Q: What does r2SCAN ΔSCF on r2SCAN+rVV10 geometries give for a surface Mo atom (bonded to 10 Mo, and to C and Al of the adsorbate; 0.1 Å above the adsorbate-free surface's top heavy atom) beside reacted AlMe2Cl (split into C2H6Al (on Mo) and Cl (on Mo)) on pristine molybdenum (110) substrate (at a coverage of 0.89/nm²) (remark: its lab check passed, but had no case like this; other products may be lower)?
A: The molybdenum 3d5/2 electron binding energy below the Fermi level after calibration against a single experimental peak is 227.77 eV, the ΔE$_B$(Mo 3d5/2) relative to the substrate line is -0.12 eV, the Mo 3d5/2 CLS in the initial-state approximation, relative to the substrate peak is -0.01 eV and the relaxation contribution to the Mo 3d5/2 chemical shift with respect to the substrate peak is -0.11 eV.